Computed values

Cs2CeBi2Se6 (space group C2/m)
functional: r2SCAN+rVV10
nearest neighbours (Ce–Se): 2.87 Å
nearest neighbours (Bi–Se): 2.94 Å
nearest neighbours (Cs–Se): 3.59 Å

La4Pd3Pt (space group #25)
functional: DFT (r2SCAN)
nearest neighbours (La–Pt): 3.02 Å
nearest neighbours (Pd–Pd): 3.02 Å
nearest neighbours (Pd–Pt): 3.06 Å
nearest neighbours (La–Pd): 3.07 Å

BaSrMg2Ge2 (space group #99)
functional: DFT (r2SCAN)
nearest neighbours (Mg–Ge): 2.82 Å
nearest neighbours (Sr–Ge): 3.39 Å
nearest neighbours (Ba–Ge): 3.43 Å

TlMg2InCl6 (space group #15)
functional: r2SCAN+rVV10
nearest neighbours (Mg–Cl): 2.30 Å
nearest neighbours (In–Cl): 2.98 Å
nearest neighbours (Tl–Cl): 3.12 Å

MgAg2Au (space group #216)
functional: DFT (r2SCAN)
nearest neighbours (Ag–Ag): 2.83 Å
nearest neighbours (Mg–Au): 2.83 Å

C12H16Cl4N2O6Pd (space group P-1)
functional: r2SCAN+rVV10
nearest neighbours (Pd–Cl): 2.32 Å

Gd2CuSi3 (space group Fmmm)
functional: DFT (r2SCAN)
nearest neighbours (Cu–Si): 2.26 Å
nearest neighbours (Gd–Si): 3.08 Å

BaEuAg2Se2F2 (space group #99)
functional: DFT (r2SCAN)
nearest neighbours (Eu–F): 2.51 Å
nearest neighbours (Ba–F): 2.65 Å
nearest neighbours (Ag–Se): 2.77 Å

La2GaSn2 (space group #12)
functional: DFT (r2SCAN)
nearest neighbours (Ga–Sn): 2.72 Å
nearest neighbours (La–Ga): 3.09 Å

Sr2NiGa3 (space group Pmm2)
functional: DFT (r2SCAN)
nearest neighbours (Ni–Ga): 2.38 Å
nearest neighbours (Ga–Ga): 2.50 Å
nearest neighbours (Sr–Ga): 3.29 Å
nearest neighbours (Sr–Ni): 3.32 Å

Cs2KSbBr6 (space group #14)
functional: r2SCAN+rVV10
nearest neighbours (Sb–Br): 2.80 Å
nearest neighbours (K–Br): 3.14 Å
nearest neighbours (Cs–Br): 3.59 Å

RaCl2·2H2O (space group #14)
functional: DFT (r2SCAN)
nearest neighbours (O–H): 0.97 Å
nearest neighbours (H–Cl): 2.15 Å
nearest neighbours (Ra–O): 2.92 Å

Sr2MnPd4Ge3 (space group #115)
functional: DFT (r2SCAN)
nearest neighbours (Pd–Ge): 2.52 Å
nearest neighbours (Mn–Pd): 2.59 Å
nearest neighbours (Sr–Pd): 3.33 Å

LaMn6Ge6 (space group #38)
functional: DFT (r2SCAN)
nearest neighbours (Ge–Ge): 2.44 Å
nearest neighbours (Mn–Ge): 2.56 Å
nearest neighbours (La–Ge): 2.88 Å

LaMg2Au2Ge2 (space group #166)
functional: DFT (r2SCAN)
nearest neighbours (Au–Ge): 2.66 Å
nearest neighbours (Mg–Au): 2.72 Å
nearest neighbours (La–Ge): 3.17 Å

Sr2CePtO6 (space group #14)
functional: DFT (r2SCAN)
nearest neighbours (Pt–O): 2.02 Å
nearest neighbours (Ce–O): 2.21 Å
nearest neighbours (Sr–O): 2.55 Å